Within GGA-PBEsol, the (001) surface of Fe2PdNi6 in C2/m (7.1 Å film) is found to have a magnetic moment of 1.13 μB per atom.
Within r²SCAN, Te substituting for As (site 1 of 2) in La5As4Sb in Immm (1 in 12) is found to have a lattice constant a of 4.439 Å, a lattice constant b of 6.303 Å, a lattice constant c of 22.28 Å, a mean distance from the doped site to its 6 nearest neighbours of 3.276 Å and a change in volume per atom of 0.861 %.
monoclinic CoFe5 in P2/m was studied in TM, where its density of states within about 0.4 eV of the Fermi level equals 0.739 states/eV per atom, its spin polarisation near the Fermi level equals 1.15 % and its largest spin moment on one atom equals 2.629 μB.
monoclinic IrAsTe(010) surface in P21/c (12.3 Å film) was studied in GW (G0W0 from r2SCAN), where its calculated band gap equals 0.50 eV.
Within r²SCAN, Ba2In2Bi2P in C2/m is found to have a density of states within about 0.2 eV of the Fermi level of 0.257 states/eV per atom.
A neutral Co-site vacancy in tetragonal Zn6PdCo in P4/mmm (32-atom cell, from the pure elements) was studied in r2SCAN+rVV10, where its formation energy equals -0.04 eV.
orthorhombic NiTaSi in Pnma was studied in HSE, where its density of states within about 0.4 eV of the Fermi level equals 0.393 states/eV per atom.
SrBe2PAs in I4mm was studied in GGA-PBEsol, where its elastic Debye temperature equals 387.9 K.
Hf substituting for Y (8-fold site) in Y3TaO7 in Cmcm (1 in 12) was studied in MACE-MPA-0 (machine-learned potential), where its substitution energy equals 1.43 eV.
Within MVS, orthorhombic Ti3Ge(001) surface in Cmcm (9.1 Å film) is found to have a density of states within about 0.2 eV of the Fermi level of 1.170 states/eV per atom.
Within r²SCAN, the (11-20) surface of CoPt2Ni2Si4 in P3m1 (7.8 Å film) is found to have a work function of 4.96 eV.
Within SG4, a neutral Ta vacancy (site 2 of 2) in Ta4WMo5 in P4/mmm (40-atom cell, from the pure elements) (remark: doubtful: it includes the strain energy of another functional's geometry) is found to have a formation energy of 5.30 eV.
monoclinic Mg2Ge2P3Sb in C2 was studied in GGA-PBEsol, where its bulk modulus equals 60 GPa.
tetragonal ZnCd4Te5 in I-4 was studied in Stillinger-Weber (force field) (remark: without LO-TO splitting), where its highest zone-center phonon equals 251 cm⁻¹.
monoclinic WMoSn2Pt2S12 in C2 was studied in DFT-LDA (remark: doubtful: it includes the strain energy of another functional's geometry), where its energy of mixing from PtSnMoS6 and PtSnWS6 in the P312 structure equals -0.305 meV/atom.
A neutral Zr vacancy in Zr4TiN5 in I4/m (30-atom cell, from the pure elements) was studied in BEEF-vdW (remark: doubtful: it includes the strain energy of another functional's geometry), where its formation energy equals 2.38 eV.